Formula  System  Method  Remark  Harm. freq. [cm^-1]
α-cristobalite SiO2(101) with 4.9 single silanols per nm²  loss peak (mostly the O-H stretch of hydrogen-bonded OH bonded to Si; the higher in wavenumber of 2 such) in the infrared difference spectrum (after less before, reacting groups only, field normal to the surface, 20 cm-1 line width) of the step Hf-O-H* + ZnEt2 → Hf-O-ZnEt* + C2H6 (earlier: HfCl4 binds at O-H and loses Cl as HCl, then H2O replaces the grafted group's Cl with OH, releasing HCl (three times)), 1.6 nm² cell  r2SCAN+rVV10  such values missed their lab check in r2SCAN+rVV10; the product may have lower forms  3359